Q: What does RPBE give for a (101̄1)-oriented hexagonal vanadium diboride surface?
A: The adsorption energy of intact H₂O (RPBE) is -0.26 eV.